Computed values

Crystal, Space group, Functional, Remark, Static dielectric constant ε0, measured
K2Al2SeSTe2, "C2, #5", PBEsol, -, 9, -
Sr2PdTeO6, "C2/m, #12", PBEsol, -, 13, -
ordered NaBr0.25Cl0.75, "Pm-3m, #221", PBEsol, -, 7, -
ordered Al0.75In0.25O, "Amm2, #38", SG4, -, 10, -
Al3InO6, C2/m, PBEsol, -, 15, -
KAg3ZrS4, P-43m, PBEsol, -, 6, -
RbNaCuAs, "Ama2, #40", PBEsol, doubtful, 17, -
K2NH5, "Cm, #8", PBEsol, -, 7, -
Sr4PoS3, Pm-3m, r2SCAN, -, 15, -
LiZnPO4, "I-4, #82", PBEsol, -, 6, -
ZnTa2O6, "P4_2/mnm, #136", PBEsol, -, 37, "ZnTa2O6 (Pbcn): static permittivity = 37.6 (ceramic, microwave frequency)"
Y16Sc3Al5O36, "P1, #1", PBEsol, -, 16, -
Ba2Zn2O2SeTe, "P3m1, #156", PBEsol, doubtful, 12, -
Li2SeO4, "P4_122, #91", PBEsol, -, 10, -
KAgCO3, Pcca, PBEsol, -, 7, -
Cs3Bi3S3Te2Se, "Cm, #8", PBEsol, doubtful, 33, -
In3Al3P2As4, "C222, #21", r2SCAN+D3(BJ)-ATM, -, 12, -
LiCd2GaSe4, "I-42m, #121", PBEsol, -, 10, -
BaMgSeSO8, "R3, #146", PBEsol, -, 9, -
ZnIn2S4, "P-42m, #111", PBEsol, -, 10, -
SrPo, "Fm-3m, #225", r2SCAN+D3(BJ)-ATM, -, 11, -
Cs4BeP2, R-3m, LDA, -, 9, -
Sc4In3N7, R3, PBEsol, -, 44, -
YSc2InN4, "Imma, #74", PBEsol, doubtful, 53, -